DFT results

crystal; space group; theory; result
hexagonal Nb4Zn3; P6/mmm, No. 191; DFT (LDA); "elastic constant C33 361.4 GPa; elastic constant C44 88.54 GPa; Poisson's ratio (Hill average) 0.267; longitudinal speed of sound in a polycrystal 6.127 km/s; transverse speed of sound in a polycrystal 3.454 km/s; elastic Debye temperature 460.0 K"
rhombohedral ScNi2TaO6; R3, No. 146; DFT-PBEsol; "elastic constant C33 276.7 GPa; elastic constant C44 81.90 GPa; largest spin moment on one atom 1.403 μB; Poisson's ratio (Hill average) 0.334; longitudinal speed of sound in a polycrystal 6.441 km/s; transverse speed of sound in a polycrystal 3.218 km/s"
tetragonal La2Cu2S5; P4_2/m, No. 84; DFT-PBEsol; "elastic constant C33 140.6 GPa; elastic constant C44 17.85 GPa; Poisson's ratio (Hill average) 0.357; longitudinal speed of sound in a polycrystal 4.646 km/s; transverse speed of sound in a polycrystal 2.192 km/s; elastic Debye temperature 265.0 K"
trigonal Sn2S3Te; P3m1, No. 156; r²SCAN+D3(BJ); "elastic constant C33 28.23 GPa; elastic constant C44 7.91 GPa; Poisson's ratio (Hill average) 0.292"